Calculated properties

## rhombohedral arsenic tritelluride
rev-vdW-DF2 results
volumetric mass density: 6.26 g cm⁻³
energy relative to the most stable decomposition products: 6 meV atom⁻¹
lab value: As2Te3 (C2/m): density = 6 g/cm³ (300 K)

## MgCa$_2$LiN$_2$ (R3m, no. 160)
r2SCAN meta-GGA results
volumetric mass density: 2.27 g cm⁻³
energy relative to the most stable decomposition products: 24 meV atom⁻¹
cohesive energy of the solid: 3.65 eV atom⁻¹
DOS(E$_F$): 0.13 per eV per atom

## Nb$_4$NiTe$_4$ (Pbam, no. 55)
r2SCAN+rVV10 results
volumetric mass density: 6.71 g cm⁻³
energy relative to the most stable decomposition products: 11 meV atom⁻¹
cohesive energy of the solid: 5.15 eV atom⁻¹
DOS(E$_F$): 0.62 per eV per atom

## tribasic sodium phosphate (I$\bar{4}$2m, no. 121)
r2SCAN meta-GGA results
volumetric mass density: 2.52 g cm⁻³
energy relative to the most stable decomposition products: 37 meV atom⁻¹
cohesive energy of the solid: 4.58 eV atom⁻¹
lab value: Na3PO4 (P-421c): cohesive energy = 3550.7 kJ/mol (enthalpy of atomisation at 298.15 K)

## Ruddlesden-Popper MoSr$_2$O$_4$
r2SCAN meta-GGA results
volumetric mass density: 5.61 g cm⁻³
energy relative to the most stable decomposition products: -7 meV atom⁻¹
cohesive energy of the solid: 5.68 eV atom⁻¹
DOS(E$_F$): 0.14 per eV per atom

## TlCsP$_2$S$_6$ (Imm2, no. 44)
r2SCAN meta-GGA results
volumetric mass density: 3.41 g cm⁻³
energy relative to the most stable decomposition products: 6 meV atom⁻¹
cohesive energy of the solid: 3.35 eV atom⁻¹

## CuAg$_2$O$_4$ (P$\bar{1}$, no. 2)
r2SCAN+U results
volumetric mass density: 5.94 g cm⁻³
energy relative to the most stable decomposition products: 141 meV atom⁻¹

## Ta2VMoC4 (P63/mmc)
r2SCAN meta-GGA results
volumetric mass density: 11.09 g cm⁻³
energy relative to the most stable decomposition products: 61 meV atom⁻¹
cohesive energy of the solid: 7.56 eV atom⁻¹
DOS(E$_F$): 0.19 per eV per atom

## FeOsO4 (I41md)
r2SCAN+U results
volumetric mass density: 8.06 g cm⁻³
energy relative to the most stable decomposition products: 6 meV atom⁻¹

## monoclinic TiO (C2/m)
r2SCAN+U results
volumetric mass density: 4.77 g cm⁻³
energy relative to the most stable decomposition products: 19 meV atom⁻¹
lab value: density = 4.93 g/cm³ (α, monoclinic, theoretical density)

## CuCsO (Ibca, no. 73)
r2SCAN+U results
volumetric mass density: 4.84 g cm⁻³
energy relative to the most stable decomposition products: 26 meV atom⁻¹

## NdSr$_3$Ge$_4$O$_{12}$ (Im$\bar{3}$m, no. 229)
r2SCAN+rVV10 results
volumetric mass density: 6.53 g cm⁻³
energy relative to the most stable decomposition products: 76 meV atom⁻¹
DOS(E$_F$): 0.04 per eV per atom